a-InGaZnO4 (cooling rate 3 K/ps), nearest metal to an H on metal at an O vacancy holding one H (charge -1; with two electrons trapped on metals) by LAK ΔSCF on r2SCAN geometries (remark: not checked against measurements; a learned potential made the glass; most sites may ionize in a larger cell; some sites include a lasting rearrangement of the glass; most sites are probably less stable than at charge +1) => 1-standard-deviation spread of the Ga 2p XPS chemical shift over the 6 sites at which that atom is gallium 0.30 eV